orthorhombic Hf1 O6 Pb2 Ti1 [Imm2] / PBE / direction-averaged hole mass mh (harmonic mean): 0.553 mₑ
high quartz (SiO2), biaxially strained by -2.4% in the (0001) plane, cell otherwise fixed / r2SCAN+rVV10 (remark: doubtful) / direction-averaged hole mass mh (harmonic mean): 2.233 mₑ
Sc2O2Se [I4/mmm] / r2SCAN / direction-averaged hole mass mh (harmonic mean): 0.494 mₑ
CsRbGe2Cl6 [P4/mmm] / PBEsol / direction-averaged hole mass mh (harmonic mean): 0.057 mₑ
MgZnO2 [Cm], +2% biaxial strain in the (100) plane, other dimensions held / PBEsol / direction-averaged hole mass mh (harmonic mean): 0.946 mₑ / E_strain: 8.630 meV/atom / mean in-plane stress σ∥ (positive = tensile): 5.622 GPa
tetragonal Hf3 O8 Zr1 [P-4m2], -1.2% (001) biaxial strain / MS2 / direction-averaged hole mass mh (harmonic mean): 1.201 mₑ
Y4AsO4Cl [P2/m] / LDA / direction-averaged hole mass mh (harmonic mean): 0.662 mₑ
orthorhombic Ge3 Si7 [Imm2], biaxially strained by +3% in the (001) plane, cell otherwise fixed / rVV10 / direction-averaged hole mass mh (harmonic mean): 0.148 mₑ
tetragonal Hf1 O4 Ti1 [P-4m2], P = 3 GPa / r2SCAN (remark: doubtful) / direction-averaged hole mass mh (harmonic mean): 1.201 mₑ
orthorhombic O4 Sb1 Ta1 [Cmmm] / PBEsol (remark: doubtful) / direction-averaged hole mass mh (harmonic mean): 1.364 mₑ
monoclinic S2 Se1 Sn3 [C2/m] / rev-vdW-DF2 (remark: doubtful: the gap is so narrow that the bands may be inverted) / direction-averaged hole mass mh (harmonic mean): 0.108 mₑ
monoclinic Ag2 Al1 Ga1 O4 [C2/m] / mBJ / direction-averaged hole mass mh (harmonic mean): 1.299 mₑ
Ga1 Te1, freestanding sheet, -2% equibiaxial in-plane strain / PBEsol / direction-averaged hole mass mh (harmonic mean): 0.179 mₑ / E_strain: 7.636 meV/atom / average in-plane stress (tensile positive): -1.681 N/m
monoclinic Cd2 N4 Si1 Sn1 [Pc], under +1.5% shear between [010] and [001] / WC / direction-averaged hole mass mh (harmonic mean): 0.421 mₑ
tetragonal Br2 Cs2 Na2 O1 [I4/mmm] / LDA (remark: doubtful) / direction-averaged hole mass mh (harmonic mean): 0.982 mₑ
orthorhombic O5 Sn1 W1 [Pmm2] / PBE (remark: doubtful) / direction-averaged hole mass mh (harmonic mean): 1.860 mₑ
orthorhombic SiSe2, biaxially strained by +3% in the (100) plane, cell otherwise fixed / rev-vdW-DF2 / direction-averaged hole mass mh (harmonic mean): 1.293 mₑ / E_strain: 8.360 meV/atom / mean in-plane stress σ∥ (positive = tensile): 1.636 GPa
rhombohedral Al2 Ga1 In2 N5 [R3m] / LDA / direction-averaged hole mass mh (harmonic mean): 0.430 mₑ
zincblende SiGe [F-43m] / r2SCAN / direction-averaged hole mass mh (harmonic mean): 0.159 mₑ
CdZrO2Br2 [P4mm] / PBE+D3(BJ) (remark: doubtful) / direction-averaged hole mass mh (harmonic mean): 1.595 mₑ
orthorhombic Hf1 O6 Sr2 Ti1 [Amm2], under uniaxial strain of +2.4% in the [100] direction, other dimensions fixed / r2SCAN (remark: doubtful) / direction-averaged hole mass mh (harmonic mean): 1.493 mₑ / E_strain: 7.116 meV/atom
W2Mo2SSe7 [Cm], +1.5% biaxial strain in the (100) plane / GFN1-xTB (tight binding) / direction-averaged hole mass mh (harmonic mean): 0.609 mₑ / E_strain: 4.698 meV/atom / mean in-plane stress σ∥ (positive = tensile): 2.575 GPa
tetragonal F4 Sn1 [I4/mmm], biaxially strained by +1.6% in the (001) plane, cell otherwise fixed / SCAN / direction-averaged hole mass mh (harmonic mean): 3.236 mₑ
spinel Si3N4, -0.8% (110) biaxial strain / r2SCAN (remark: doubtful) / direction-averaged hole mass mh (harmonic mean): 0.687 mₑ
RbLiMgF4 [P4/mmm], at 4 GPa / PBEsol (remark: doubtful) / direction-averaged hole mass mh (harmonic mean): 3.323 mₑ
trigonal Ga1 In3 Se4 [P3m1], +1% [0001] uniaxial strain / PBE+D3 / direction-averaged hole mass mh (harmonic mean): 0.149 mₑ
monoclinic Ge5 Si9 [Cm], under +2.4% shear between [001] and [010] / PW91 / direction-averaged hole mass mh (harmonic mean): 0.168 mₑ
Sc2 Se2 Te1, freestanding sheet, -0.75% equibiaxial in-plane strain / PBE / direction-averaged hole mass mh (harmonic mean): 0.267 mₑ / E_strain: 1.019 meV/atom / average in-plane stress (tensile positive): -0.748 N/m
trigonal Al3 As2 P1 [P3m1] / PBE / direction-averaged hole mass mh (harmonic mean): 0.266 mₑ
orthorhombic As6 Ga8 P1 Sb1 [Pmm2] / PBE / direction-averaged hole mass mh (harmonic mean): 0.078 mₑ
LaScF6 [P-3m1] / PBE (remark: doubtful) / direction-averaged hole mass mh (harmonic mean): 1.671 mₑ
orthorhombic Au1 Nb1 O7 Se2 [Cmcm] / LDA+U / direction-averaged hole mass mh (harmonic mean): 1.181 mₑ